Calculated properties

## TiAg₃F₇ in #8, at the lattice parameters of Ag₃HfF₇
PBEsol results
computed minimum vertical band gap: 1.769 eV

## BiAuRb₂ in #63
PBEsol results
lowest Γ-point phonon frequency excluding acoustic modes (imaginary reported as negative): 22.64 cm-1

## Cd2SeTe in Pmc21
PET-OMat-S (machine-learned potential) results
average lattice thermal conductivity at 300 K: 3.637 W/m·K
isotopically pure lattice thermal conductivity κ_pure at 300 K, averaged over x, y and z: 3.671 W/m·K

## Sn₃S₅Te in #156
r2SCAN+rVV10 results
remark: without LO-TO splitting
ω_max(Γ): 345 cm-1

## Ti₄N₃O in #65, at the lattice parameters of Zr₄N₃O
PBEsol results
average DOS within approximately ±0.2 eV of the Fermi level: 0.488 states/eV per atom

## Hf2CrN in P63/mmc
HSE06 results
remark: not the ground state
average DOS within approximately ±0.2 eV of the Fermi level: 0.437 states/eV per atom
spin polarization near the Fermi level: -18.30 %
maximum atom-resolved spin moment: 4.161 μ_B

## GaAuCs₂H₆ in #8
HSE06 results
remark: doubtful: it relaxed to a cell whose proportions differ from the given one's by over 8%
lowest Γ-point phonon frequency excluding acoustic modes (imaginary reported as negative): 31.46 cm-1

## TaTi₂Ge in #225
MACE-MPA-0 (machine-learned potential) results
formation enthalpy: -0.24 eV per atom

## PdK₂H₆ in #225
PBEsol results
Hill-averaged Poisson ratio: 0.271
longitudinal sound velocity v_l (polycrystalline): 3.490 km s⁻¹
isotropic aggregate V_S: 1.956 km s⁻¹
Debye temperature from elastic constants: 265.2 K

## ordered Mg₀.₅Cd₀.₅Te in #115, -1.2% isotropic strain within the (001) plane
PBEsol results
strain energy per atom: 1.203 meV/atom
direction-averaged in-plane stress σ_ip (positive for tension): -0.466 GPa

## ZnAu₂Zr in #225
r2SCAN results
volume per atom: 17.8 Å³ per atom

## ordered IrSi₁.₅Ge₀.₅ in #6
HSE12s results
computed energy band gap: 0.00 eV